compound  symmetry  method  C11 [GPa]  C12 [GPa]  C13 [GPa]  C33 [GPa]  C44 [GPa]
Ca1 S3 Sn1  R3m  PET-OMat-S (machine-learned potential)  60.29  54.09  26.85  51.25  -9.28